According to r2SCAN, BaOsO3 (Pm-3m) has a density of electronic states g(E) within roughly 0.2 eV on either side of the Fermi level of 0.813 states/eV per atom.